Simulation summary

Compound; Space group; Functional; Result
Ni2AuIn; P42/mmc; r2SCAN meta-GGA; volume 14 Å3/atom
chalcopyrite lithium indium telluride; -; r2SCAN meta-GGA; "elastic stiffness constant C33 38.89 GPa; elastic stiffness constant C44 17.16 GPa; VRH Poisson's ratio 0.304; longitudinal wave velocity of the polycrystalline aggregate 2.986 km/s; speed of sound (shear waves, polycrystal) 1.586 km/s; Debye temperature from elastic wave velocities 163.8 K"